Task: estimate the DFT (r2SCAN) result for Al4CeIrSn2 (P4/mmm, tetragonal).
Answer: lowest optical phonon at the zone centre (negative if imaginary) 29.38 cm⁻¹